| Compound | Symmetry | Case | Functional | Enthalpy of solution of Mn substituting for Sc [eV] | Solution energy of Mn on the Sc site at saturation [eV] | ΔV per Mn-for-Sc substitution [Å^3] |
|---|---|---|---|---|---|---|
| ScHf6N | C2/c | dilute solid solution of manganese | GGA-PBEsol | 1.01 | 1.38 | -8.0 |